Calculated properties

With r2SCAN, we obtain for tetragonal Ni4Zn3Si(1 0 4) (P4/mmm) (remark: on (104), next to Ni) a H2 dissociation barrier relative to the adsorbed molecule at the r2SCAN level of 0.06 eV, a r²SCAN co-adsorption energy of adjacent H2 fragments of -1.23 eV and a transition-state energy E_TS for dissociative adsorption of H2 (r²SCAN) of -0.33 eV. Calculations on the (11-20) surface of Zn3BeS4 (R3m) with r2SCAN (remark: on (11−20), next to S and Zn) yield a H2 dissociation barrier relative to the adsorbed molecule at the r2SCAN level of 1.06 eV, a r2SCAN E_act for surface dissociation of H2 (gas-phase initial state) of 0.987 eV, a r²SCAN co-adsorption energy of adjacent H2 fragments of 0.79 eV and a transition-state energy E_TS for dissociative adsorption of H2 (r²SCAN) of 0.99 eV. Calculations on the (11-20) surface of HgZnS2 (R3m) with r2SCAN (remark: on (11−20), next to Hg and S) yield a H2 dissociation barrier relative to the adsorbed molecule at the r2SCAN level of 1.01 eV, a r2SCAN E_act for surface dissociation of H2 (gas-phase initial state) of 0.955 eV, a r²SCAN co-adsorption energy of adjacent H2 fragments of 0.14 eV and a transition-state energy E_TS for dissociative adsorption of H2 (r²SCAN) of 0.95 eV. Calculations on orthorhombic Zr3GaO(1 3 0) (Cmcm) with r2SCAN (remark: on (130), next to Zr) yield a H2 dissociation barrier relative to the adsorbed molecule at the r2SCAN level of 0.09 eV and a transition-state energy E_TS for dissociative adsorption of H2 (r²SCAN) of -0.39 eV.